First-principles data

Task: estimate the PBE result for ThAl (Cmcm).
Answer: volume 26.7 Å^3/atom

Task: estimate the RPBE result for a (111)-oriented CaOs2B2 surface (Fddd).
Answer: RPBE ΔE_ads(*N) -1.25 eV

Q: What does r²SCAN give for KSrBiF6 (Cmcm)?
A: The net magnetization is 0.00 Bohr magnetons per atom.

Q: What does our DFT code (r2SCAN) give for gallium-doped GeO2 with a dopant concentration of 10^16.3 cm⁻³, grown at 1000 °C and anion share 1 (remark: an upper limit)?
A: The log10 of the compensating charge density in e/cm³ is 12.

Task: estimate the r2SCAN+rVV10 result for KSnCl3 (Pnma).
Answer: crystal density 3.19 g/cm³, decomposition energy ΔE_d (compound minus competing phases) 2 meV/atom and crystal binding energy relative to isolated atoms 3.33 eV per atom

Q: What does our DFT code (r2SCAN) give for the 3C polytype of SiC containing 10^19.5 Al dopant atoms/cm³ after growth at 1800 °C with anion share 0.8?
A: The log₁₀(p/cm⁻³) is 19.50, the acceptor ionization energy E_A is 0.0839 eV and the dopant supersaturation is -0.550 eV.

Q: What does VASP (PBE) give for NV⁻ in 3C-SiC with back Sn at (+0.8, +0.8, 0)% strain?
A: The D is 1437 MHz, the isotropic hyperfine coupling of ¹³C at C1 is 55.1 MHz and the anisotropic component b of the hyperfine interaction with ¹³C at C1 is 21.6 MHz.

Q: What does PBE give for the +0.5% strained Br-Si-NH-Si-H dimer structure?
A: The strain and steric energy is 0.16 eV per dimer and the ionisation potential is 4.62 eV.

Q: What does the study of doping limits (r2SCAN+rVV10, against HSE06's band edges) give for chalcopyrite ZnSiAs2 (I-42d)?
A: The lowest Fermi level attainable by p-type doping, referenced to the VBM is -0.38 eV and the n-type doping limit below the CBM is 0.40 eV.

Task: estimate the DFT code (r2SCAN) result for germanium–silicon with 10% silicon content, grown at 900 °C and doped with gallium to 10^20.44 atoms/cm³ and tin to 10^20 atoms/cm³.
Answer: log₁₀(p/cm⁻³) 20.44 and acceptor ionization energy E_A 0.0116 eV

Task: estimate the DFT code (PBEsol) result for the Si(001) surface with an additional 1 B, 1 Ge and 1 Si atoms (configuration 385897).
Answer: E − E_initial -0.39 eV

Q: What does r2SCAN+rVV10 give for a (111)-oriented orthorhombic BaTiO3 surface (remark: may be polar)?
A: The γ_surf is 1.57 J/m2.